First-principles data

compound; space group; system; method; remark; result
ReLiO₂F₄; P-42₁m, tetragonal; holes in the valence band; HSE06 + spin-orbit coupling; The holes are so heavy that they may hop rather than move in bands, which the calculation assumes; "max. power factor/τ (T = 300 K) 3.0 ×10¹⁰ W/(m K² s); max. power factor/τ (T = 600 K) 1.7 ×10¹⁰ W/(m K² s); max. power factor/τ (T = 900 K) 1.2 ×10¹⁰ W/(m K² s)"
GeO; P2₁2₁2₁, orthorhombic; 600 K; DFT (r2SCAN); -; "frequency below which phonons contribute 50% of κL 46 cm-1; frequency below which phonons contribute 90% of κL 174 cm-1"